First-principles data

HISS predicts that H interstitial defect in the vicinity of the monoclinic ZrO2(001)/a-SiO2 interface (within amorphous SiO2, 0.9 Å off interface 1, attached to 1 O in charge state q = +1, to 1 Si in charge state q = -1) (remark: one site in one model; a metastable level in HSE06; includes a wider rearrangement of the stack; the H stays a proton, with its electrons on the stack's own atoms; the same calculation in HSE06 missed its lab check) has a trap level E_t(0/-1) above E_V of monoclinic ZrO2 of 3.77 eV.